Simulation summary

1. Ti8C4NO3 (space group R-3m, No. 166), neutral v_Ti center (next to 3 C, 1 N and 2 O), 32-atom supercell: DFT (PBEsol) density of states N(E) averaged over approximately E_F ± 0.4 eV 0.337 states/eV per atom
2. Zr2HfN (space group Immm, No. 71): DFT (PBEsol) mean atomic volume 18 Å^3/atom
3. ordered CaMg0.5Zn1.5 (space group P6_3/mmc, No. 194), Ag_Mg center, 1 of 6 replaced: DFT (PBEsol) density of states N(E) averaged over approximately E_F ± 0.4 eV 0.539 states/eV per atom
4. CuTi4Se8 (space group I-4m2, No. 119), neutral C_i center, 26-atom supercell: MGGAC density of states N(E) averaged over approximately E_F ± 0.4 eV 0.205 states/eV per atom